DFT results

Task: estimate the PBE+D3 result for an isolated sheet of BiSbSeTe₂ in R3m (2 layers thick) (remark: doubtful).
Answer: IP 4.1 eV

Q: What does PBE+SOC give for zinc-blende GaAs(110) surface in F4̄3m (thickness t = 6.0 Å)?
A: The IP is 4.9 eV.
As measured, the (110) surface of GaAs (F-43m) has an ionisation energy of 5.5 eV (zinc blende, single crystal, (110) face, cleaved in UHV).

Q: What does r2SCAN+rVV10 give for a sheet of PbSb2Te4 in R-3m (1 layer)?
A: The IP is 5.3 eV.

Task: estimate the PBE result for beta-Ag₂Te(010) surface (thickness t = 9.1 Å).
Answer: IP 4.7 eV

Q: What does r2SCAN give for V₂CdO₆(010) surface in C2/m (thickness t = 5.4 Å)?
A: The IP is 7.9 eV.

Q: What does PBEsol give for the (11-20) surface of Sn2GeSi in R3m (4.3 Å film, hydrogen-capped)?
A: The IP is 4.9 eV.

Q: What does HSE06 give for the (11-20) surface of ZrSiC2 in R3m (4.9 Å film)?
A: The IP is 3.8 eV.

Q: What does HSE06@PBE give for the (0001) surface of GaAlO3 in R-3 (13.3 Å film)?
A: The IP is 7.9 eV.